First-principles data

Q: What does r2SCAN+rVV10 give for the CdZnSb4 (010) surface (space group F222, orthorhombic)?
A: The E_surf is 0.49 J/m².

Q: What does r2SCAN, static, by perturbation theory give for SiBO3 (space group R3, rhombohedral)?
A: The maximum static SHG coefficient for parallel polarizations is 1.45 pm/V and the powder-averaged static SHG coefficient is 1.00 pm/V.